First-principles data

crystal	space group	case	method	electronic density of states near the Fermi level (within about 0.4 eV) [states/eV per atom]	degree of spin polarisation around E_F [%]	net μ_spin per cell [Bohr magnetons]	maximum local spin moment [Bohr magnetons]
VBiC2	#156	substitutional zirconium impurity at the vanadium site (5-fold site), doped with 25% zirconium	PBE+D3(BJ)	0.400	2.73	0.247	0.161